r2SCAN-L run on Cu4ZnAl3 (space group Pmma), Sn substituting for Al (site 1 of 3), 1 in 12 (remark: doubtful: it includes the strain energy of another functional's geometry) finished: substitution energy = 1.51 eV
rVV10 run on trigonal Hf₃S₅Se₅Sn₂ (space group P3m1, #156), substitutional gallium on the tin site (Ga_Sn) (site 2 of 2), site fraction 1/6 (remark: doubtful) finished: substitution energy = 0.41 eV
LDA run on SnSiGe2 (space group Amm2), Sb substituting for Si, 1 in 8 (remark: doubtful: it includes the strain energy of another functional's geometry) finished: substitution energy = 0.48 eV
HSE06 run on orthorhombic tungsten monophosphide, substitutional silver on the tungsten site (Ag_W), site fraction 1/16 finished: substitution energy = 2.40 eV
LDA run on GaAl3PAs3 (space group Pmm2), In substituting for Ga, 1 in 4 (remark: doubtful: it includes the strain energy of another functional's geometry) finished: substitution energy = 0.32 eV
HSE06 run on HfZr3WC5 (space group R3m), Ta substituting for Hf, 1 in 4 (remark: doubtful: it includes the strain energy of another functional's geometry) finished: substitution energy = 0.33 eV
r2SCAN run on rhombohedral Co₂AuSn₄ intermetallic (space group R3̄m, #166), substitutional copper on the cobalt site (Cu_Co), site fraction 1/8 finished: substitution energy = -0.22 eV
optB88-vdW run on orthorhombic ordered Hf₀.₅Zr₀.₅Si (space group Amm2, #38), substitutional germanium on the silicon site (Ge_Si) (next to 4 Hf, 2 Si and 3 Zr), site fraction 1/12 (remark: doubtful: it includes the strain energy of another functional's geometry) finished: substitution energy = 0.47 eV
WC run on tetragonal LaZnGa₃ intermetallic (space group I4mm, #107), substitutional germanium on the gallium site (Ge_Ga) (5-fold site), site fraction 1/15 (remark: doubtful: it includes the strain energy of another functional's geometry) finished: substitution energy = 0.29 eV
r2SCAN run on BeHg3Te4 (space group Amm2), Au substituting for Hg (site 2 of 2), 1 in 12 finished: substitution energy = 0.59 eV
HSE06 run on orthorhombic ordered Ga₀.₃₇₅Al₀.₆₂₅P (space group Amm2, #38), substitutional silicon on the gallium site (Si_Ga) (site 2 of 2), site fraction 1/6 (remark: doubtful) finished: substitution energy = 1.70 eV
MACE-MPA-0 (machine-learned potential) run on Fe3Sn2Ge (space group P6/mmm), In substituting for Ge, 1 in 6 (remark: not the ground state) finished: substitution energy = 0.07 eV
r2SCAN+rVV10 run on orthorhombic ordered Ga₀.₄Al₀.₆N (space group Imm2, #44), substitutional zinc on the aluminum site (Zn_Al) (site 2 of 2), site fraction 1/15 finished: substitution energy = 4.76 eV
HSE06 run on monoclinic BaGeO₅Zr (space group C2/c, #15), substitutional antimony on the germanium site (Sb_Ge), site fraction 1/4 finished: substitution energy = 2.99 eV
HSE06 run on LaHf2Pd9 (space group P4/mmm), Pt substituting for Pd (site 1 of 4), 1 in 18 (remark: doubtful: it includes the strain energy of another functional's geometry) finished: substitution energy = -0.09 eV
HSE06 run on tetragonal Hf₂Zn intermetallic (space group I4/mmm, #139), substitutional titanium on the hafnium site (Ti_Hf), site fraction 1/18 finished: substitution energy = 0.21 eV